TaTiB₄ in No. 191, 2/2 SL
functional: PW91
remark: doubtful
DOS within ~0.4 eV of E_F: 0.216 states/eV per atom

HfTiV₂C₂N₂ in No. 123, 1/1 SL
functional: PBE
DOS within ~0.4 eV of E_F: 0.568 states/eV per atom

PtRuNi₂Si₄ in No. 6
functional: PBE
DOS within ~0.4 eV of E_F: 0.322 states/eV per atom

NiPtAg₂Cu₄ in No. 123, 1/1 SL
functional: PBE
DOS within ~0.4 eV of E_F: 0.402 states/eV per atom

Ag₂InSn in No. 10, 1/1 SL
functional: r2SCAN
DOS within ~0.4 eV of E_F: 0.327 states/eV per atom

theta-TaN in P-6m2
functional: LDA
DOS within ~0.4 eV of E_F: 0.063 states/eV per atom

IrNi₂Cu₃ in No. 156
functional: PBE
DOS within ~0.4 eV of E_F: 0.997 states/eV per atom
spin polarization ratio near the Fermi energy: -23.60 %
maximum local spin moment: 0.605 μ_B

TaNbCN in No. 156, 1/1 SL
functional: MS2
DOS within ~0.4 eV of E_F: 0.483 states/eV per atom

La₃Lu in No. 44
functional: PBEsol
DOS within ~0.4 eV of E_F: 1.587 states/eV per atom

Ni₂SeS in No. 187, 1/1 SL
functional: PBE
DOS within ~0.4 eV of E_F: 0.743 states/eV per atom

SbAlNAs in P3m1
functional: MS2
remark: doubtful
DOS within ~0.4 eV of E_F: 0.132 states/eV per atom

FePdNi₂ in No. 25
functional: LAK
DOS within ~0.4 eV of E_F: 0.559 states/eV per atom
spin polarization ratio near the Fermi energy: -57.91 %
maximum local spin moment: 3.397 μ_B

Ta₂ZrNbSi₃Ge in No. 6, 1/1 SL
functional: r2SCAN
DOS within ~0.4 eV of E_F: 0.441 states/eV per atom

FeNiB₂ in No. 38
functional: PBE
DOS within ~0.4 eV of E_F: 0.446 states/eV per atom
spin polarization ratio near the Fermi energy: -1.61 %
maximum local spin moment: 0.774 μ_B

Nb₂MoWS₂Se₆ in No. 6, 2/2 SL
functional: r2SCAN+rVV10
DOS within ~0.4 eV of E_F: 0.406 states/eV per atom

Sc₂TaNbRu₂Fe₂ in No. 99, 1/1 SL
functional: PBE
DOS within ~0.4 eV of E_F: 0.461 states/eV per atom
spin polarization ratio near the Fermi energy: 18.65 %
maximum local spin moment: 0.322 μ_B

CoPtNi₄Cu₂ in No. 156, 2/2 SL
functional: PBE
DOS within ~0.4 eV of E_F: 1.188 states/eV per atom
spin polarization ratio near the Fermi energy: -63.61 %
maximum local spin moment: 1.794 μ_B

hexagonal TaB₂
functional: PW91
DOS within ~0.4 eV of E_F: 0.328 states/eV per atom

NbWSSe3 in Pmm2
functional: PBE
DOS within ~0.4 eV of E_F: 0.421 states/eV per atom

ZrTi in No. 187, 1/1 SL
functional: PBE
DOS within ~0.4 eV of E_F: 1.213 states/eV per atom

Tl2AlGaSe2Te2 in R3m, 2 + 2 superlattice
functional: PBE+D3(BJ)
DOS within ~0.4 eV of E_F: 0.145 states/eV per atom

ZrWC in No. 156
functional: WC
DOS within ~0.4 eV of E_F: 0.572 states/eV per atom

Mn₆InGaC₂ in No. 225, 1/1 SL
functional: r2SCAN
DOS within ~0.4 eV of E_F: 0.742 states/eV per atom
spin polarization ratio near the Fermi energy: -15.95 %
maximum local spin moment: 2.713 μ_B

EuIn2SiGe in P4mm, 1 + 1 superlattice
functional: PBEsol
DOS within ~0.4 eV of E_F: 0.696 states/eV per atom
spin polarization ratio near the Fermi energy: 70.45 %
maximum local spin moment: 6.573 μ_B